{"formula": "indium monoxide", "sg": "#139", "case": "Pb incorporated on the In sublattice, 10% Pb", "xc": "r2SCAN+rVV10", "remark": "doubtful: the moment doesn't fit the electron count, so bands are partly filled on this k-mesh", "total magnetization of the cell [Bohr magnetons]": 0.704, "largest local spin magnetic moment μ_spin [Bohr magnetons]": 0.087}
{"formula": "γ-magnesium orthosilicate", "case": "Pt incorporated on the Si sublattice, 1 in 8", "xc": "PBEsol", "total magnetization of the cell [Bohr magnetons]": 2, "largest local spin magnetic moment μ_spin [Bohr magnetons]": 0.872}
{"formula": "CrMo2W", "sg": "#216", "case": "Sb incorporated on the Cr sublattice, 1 in 8", "xc": "rVV10+U", "remark": "doubtful: the moment doesn't fit the electron count, so bands are partly filled on this k-mesh", "total magnetization of the cell [Bohr magnetons]": 4.75, "largest local spin magnetic moment μ_spin [Bohr magnetons]": 1.911}
{"formula": "MgSnC2O6", "sg": "R-3", "case": "Al substituting for C, 1 in 14", "xc": "PBEsol", "total magnetization of the cell [Bohr magnetons]": 1, "largest local spin magnetic moment μ_spin [Bohr magnetons]": 0.062}
{"formula": "PdBaI4O12", "sg": "#1", "case": "Sn incorporated on the I sublattice (site 3 of 4), 12.5% Sn", "xc": "LDA", "total magnetization of the cell [Bohr magnetons]": 1, "largest local spin magnetic moment μ_spin [Bohr magnetons]": 0.360}
{"formula": "TlRbS", "sg": "#160", "case": "neutral H at an interstitial site, 36-atom cell", "xc": "AM05", "remark": "doubtful: the moment doesn't fit the electron count, so bands are partly filled on this k-mesh", "total magnetization of the cell [Bohr magnetons]": 0.788, "largest local spin magnetic moment μ_spin [Bohr magnetons]": 0.289}
{"formula": "TlMgKSiTe4", "sg": "#23", "case": "P incorporated on the Te sublattice, 1 in 16", "xc": "vdW-DF-C09", "total magnetization of the cell [Bohr magnetons]": 1, "largest local spin magnetic moment μ_spin [Bohr magnetons]": 0.618}
{"formula": "TiGeO4", "sg": "I41md", "case": "neutral Ge vacancy, 48-atom cell", "xc": "PBEsol", "remark": "doubtful: the moment doesn't fit the electron count, so bands are partly filled on this k-mesh", "total magnetization of the cell [Bohr magnetons]": 2.325, "largest local spin magnetic moment μ_spin [Bohr magnetons]": 0.338}
{"formula": "Ba2CN2Br2", "sg": "#12", "case": "Te incorporated on the Br sublattice, 1 in 8", "xc": "PBEsol", "total magnetization of the cell [Bohr magnetons]": 1, "largest local spin magnetic moment μ_spin [Bohr magnetons]": 0.572}
{"formula": "α-copper(II) orthovanadate", "case": "Ir incorporated on the vanadium sublattice, 1 in 4", "xc": "r2SCAN", "total magnetization of the cell [Bohr magnetons]": 5.968, "largest local spin magnetic moment μ_spin [Bohr magnetons]": 0.690}
{"formula": "Nb4V3C2N5", "sg": "Imm2", "case": "Ta substituting for Nb (site 3 of 4), 25% Ta", "xc": "HSE12s", "total magnetization of the cell [Bohr magnetons]": 3.845, "largest local spin magnetic moment μ_spin [Bohr magnetons]": 1.645}
{"formula": "tetragonal tungsten trioxide", "sg": "#130", "case": "In incorporated on the W sublattice, 1 in 8", "xc": "LDA", "remark": "doubtful: a missing or small moment may come from starting with too little spin, or none", "total magnetization of the cell [Bohr magnetons]": 0.002, "largest local spin magnetic moment μ_spin [Bohr magnetons]": 0.000}
{"formula": "cubic inverse perovskite Ca3GeO", "case": "C incorporated on the O sublattice, 25% C", "xc": "PBEsol+SOC", "remark": "doubtful: the moment doesn't fit the electron count, so bands are partly filled on this k-mesh", "total magnetization of the cell [Bohr magnetons]": 0.862, "largest local spin magnetic moment μ_spin [Bohr magnetons]": 0.208, "maximum absolute local orbital moment [Bohr magnetons]": 0.003}
{"formula": "calcium orthostannate", "sg": "#55", "case": "Na incorporated on the Ca sublattice, 1 in 8", "xc": "BLYP", "total magnetization of the cell [Bohr magnetons]": 1, "largest local spin magnetic moment μ_spin [Bohr magnetons]": 0.159}
{"formula": "Al11Co", "sg": "#164", "case": "Pt incorporated on the Co sublattice, 1 in 4", "xc": "HSE06", "remark": "doubtful", "total magnetization of the cell [Bohr magnetons]": 3.881}
{"formula": "HfSnGe2O7", "sg": "#5", "case": "Ga incorporated on the Ge sublattice, 25% Ga", "xc": "SCAN+rVV10", "total magnetization of the cell [Bohr magnetons]": 1, "largest local spin magnetic moment μ_spin [Bohr magnetons]": 0.351}
{"formula": "Cu2B2S3Se", "sg": "#5", "case": "Pd incorporated on the Cu sublattice, 1 in 8", "xc": "optPBE-vdW", "remark": "doubtful: the moment doesn't fit the electron count, so bands are partly filled on this k-mesh", "total magnetization of the cell [Bohr magnetons]": 0.888, "largest local spin magnetic moment μ_spin [Bohr magnetons]": 0.351}
{"formula": "potassium metaborate", "sg": "#167", "case": "Sn incorporated on the B sublattice, 1 in 12", "xc": "TASK", "total magnetization of the cell [Bohr magnetons]": 1, "largest local spin magnetic moment μ_spin [Bohr magnetons]": 0.316}
{"formula": "MgCaGe", "sg": "#129", "case": "Sb incorporated on the Ge sublattice, 1 in 8", "xc": "HSE06", "remark": "doubtful: a missing or small moment may come from starting with too little spin, or none", "total magnetization of the cell [Bohr magnetons]": 0.000, "largest local spin magnetic moment μ_spin [Bohr magnetons]": 0.000}
{"formula": "SrHfO3", "sg": "R-3c", "case": "neutral Sr vacancy, 30-atom cell", "xc": "PBEsol", "total magnetization of the cell [Bohr magnetons]": 1.998}
{"formula": "In2Ge2O7", "sg": "Fd-3m", "case": "Ni substituting for In, 1 in 8", "xc": "r2SCAN", "total magnetization of the cell [Bohr magnetons]": 3, "largest local spin magnetic moment μ_spin [Bohr magnetons]": 1.906}
{"formula": "WMn3O6", "sg": "#146", "case": "Ag incorporated on the Mn sublattice (site 2 of 3), 1 in 12", "xc": "r2SCAN", "total magnetization of the cell [Bohr magnetons]": 16, "largest local spin magnetic moment μ_spin [Bohr magnetons]": 4.302}
{"formula": "GaTl2LiF6", "sg": "#164", "case": "neutral Tl vacancy, 30-atom cell", "xc": "PBEsol", "total magnetization of the cell [Bohr magnetons]": 1, "largest local spin magnetic moment μ_spin [Bohr magnetons]": 0.301}
{"formula": "InHg2AgTe4", "sg": "#121", "case": "Bi incorporated on the Te sublattice, 1 in 16", "xc": "BLYP", "remark": "doubtful", "total magnetization of the cell [Bohr magnetons]": 0.003, "largest local spin magnetic moment μ_spin [Bohr magnetons]": 0.000}
{"formula": "P4N6O", "sg": "Pnnm", "case": "Ge substituting for P (next to 4 N), 1 in 16", "xc": "PBEsol", "total magnetization of the cell [Bohr magnetons]": 0.974, "largest local spin magnetic moment μ_spin [Bohr magnetons]": 0.077}
{"formula": "MgBaSiS4", "sg": "#11", "case": "Sb incorporated on the Mg sublattice, 1 in 4", "xc": "PBEsol+D3(BJ)", "total magnetization of the cell [Bohr magnetons]": 1, "largest local spin magnetic moment μ_spin [Bohr magnetons]": 0.302}
{"formula": "VNi2PO7", "sg": "#8", "case": "neutral O vacancy (site 1 of 5), 33-atom cell", "xc": "PBEsol", "total magnetization of the cell [Bohr magnetons]": 10, "largest local spin magnetic moment μ_spin [Bohr magnetons]": 1.493}
{"formula": "FeSr4SbO8", "sg": "#65", "case": "As incorporated on the O sublattice (next to 1 Fe), 1 in 16", "xc": "SCAN+rVV10", "remark": "not the ground state", "total magnetization of the cell [Bohr magnetons]": 9, "largest local spin magnetic moment μ_spin [Bohr magnetons]": 4.072}
{"formula": "hafnium trisulfide", "sg": "#11", "case": "Ir incorporated on the Hf sublattice, 12.5% Ir", "xc": "mBEEF", "total magnetization of the cell [Bohr magnetons]": 0.999, "largest local spin magnetic moment μ_spin [Bohr magnetons]": 0.330}
{"formula": "SnZnMgO4", "sg": "#8", "case": "neutral Sn vacancy (6-fold site), 28-atom cell", "xc": "PBEsol", "total magnetization of the cell [Bohr magnetons]": 4, "largest local spin magnetic moment μ_spin [Bohr magnetons]": 0.533}
{"formula": "monoclinic silver carbonate", "case": "Mo incorporated on the Ag sublattice, 1 in 12", "xc": "WC", "remark": "doubtful: the moment doesn't fit the electron count, so bands are partly filled on this k-mesh", "total magnetization of the cell [Bohr magnetons]": 4.439, "largest local spin magnetic moment μ_spin [Bohr magnetons]": 3.062}
{"formula": "Zn4HgCd3S8", "sg": "#6", "case": "Au incorporated on the Zn sublattice (site 1 of 4), 1 in 8", "xc": "vdW-DF-cx", "remark": "doubtful", "total magnetization of the cell [Bohr magnetons]": 0.337, "largest local spin magnetic moment μ_spin [Bohr magnetons]": 0.088}